Computed values

Calculations on cyclo[CH(SiI)CHCHCHCH] on the Si-terminated (021) surface of C49-TiSi2 (a < c < b setting) with rev-vdW-DF2 (remark: some starts fell apart, so it may be short-lived) yield a shortest adsorbate-surface Si-Si bond length of 2.34 Å, a d(Si_ads–Ti_surf), shortest of 2.86 Å, a d(C_ads–Si_surf), shortest of 1.98 Å, an I–Si bond distance in the adsorbate of 2.52 Å, a Si–C bond distance in the adsorbate of 1.93 Å and a maximum C–C bond distance in the adsorbate of 1.55 Å.